Computed values

formula & space group & functional & remark & result \\
\hline
BKO4Pb & P2_1/m & r2SCAN & - & calculated least direct gap 1.74 eV \\
CILa2N3 & Cmmm & HSE06 & - & calculated band gap 2.50 eV \\
AsTa2Te2 & R3m & r2SCAN & - & net magnetic moment 0.00 μB/atom \\
As2EuO7Rb & R3m & r2SCAN & the magnetic order is undecided & net magnetic moment 0.55 μB/atom \\